DFT results

A (110)-oriented surface of Mo-Mn-Ga compound MoMn₂Ga (space group P4/mmm) (4.2 Å thick layer) was studied in TM (remark: doubtful), where its density of states within about 0.2 eV of the Fermi energy equals 0.828 states/eV per atom, its spin polarization P close to the Fermi level equals 9.52 % and its maximum atom-resolved spin moment equals 3.254 μ_B.
A (101)-oriented surface of Zr-Mn-Zn compound Zr₃Mn₂Zn (space group P4/mmm) (9.1 Å thick layer) was studied in PBEsol, where its density of states within about 0.2 eV of the Fermi energy equals 0.886 states/eV per atom, its spin polarization P close to the Fermi level equals -12.73 % and its maximum atom-resolved spin moment equals 3.525 μ_B.
Within PBEsol, the magnesium yttrium selenide MgY₂Se₃ (space group I4/mmm) is found to have a density of states within about 0.2 eV of the Fermi energy of 0.306 states/eV per atom, a G_Hill of 44.86 GPa, an E_Hill of 112.9 GPa, a second-order elastic constant C11 of 141.6 GPa, a second-order elastic constant C12 of 73.76 GPa and a second-order elastic constant C13 of 30.15 GPa.
The (100) surface of HfZrSn (space group P4/nmm) (8.2 Å film) was studied in PBEsol, where its density of states within about 0.2 eV of the Fermi energy equals 1.200 states/eV per atom.
A (101̄0)-oriented surface of Ba-Pd-Ag-Ga compound BaPdAg₂Ga₄ (space group R3̄m) (3.8 Å thick layer) was studied in PBEsol (remark: doubtful), where its density of states within about 0.2 eV of the Fermi energy equals 0.559 states/eV per atom.
A (112̄0) slab of calcium gold arsenide CaAuAs (thickness ≈ 11 Å, indices referred to the ordered cell, Bi substituted for the outermost As) was studied in HSE06, where its density of states within about 0.2 eV of the Fermi energy equals 0.242 states/eV per atom.
Within rVV10, a nanosheet of tantalum molybdenum selenide TaMo₄Se₁₀ (space group P1) (2 monolayers) is found to have a density of states within about 0.2 eV of the Fermi energy of 0.384 states/eV per atom.
The (10-11) surface of Ta6Ni7 (space group R-3m) (8.2 Å film) was studied in PBEsol, where its density of states within about 0.2 eV of the Fermi energy equals 1.059 states/eV per atom.
A (100)-oriented surface of Sr-Pt-Cu-Ga compound SrPt₂CuGa (space group I4̄m2) (6.3 Å thick layer) was studied in PBEsol (remark: doubtful), where its density of states within about 0.2 eV of the Fermi energy equals 0.390 states/eV per atom.
A (100)-oriented surface of Ta-W-Mo compound Ta₃WMo₂ (space group Cmmm) (11.5 Å thick layer) was studied in HSE06, where its density of states within about 0.2 eV of the Fermi energy equals 0.617 states/eV per atom.
A (001) slab of Y-Zn compound YZn₃ (≈10 Å thick, Zn → Li substitution at the outermost Zn sites) was studied in PBEsol, where its density of states within about 0.2 eV of the Fermi energy equals 0.614 states/eV per atom.
Within r2SCAN, YbPtSb (space group F-43m) (remark: doubtful) is found to have a density of states within about 0.2 eV of the Fermi energy of 5.894 states/eV per atom and an avg. Fermi velocity vF of 0.548 10⁵ m/s.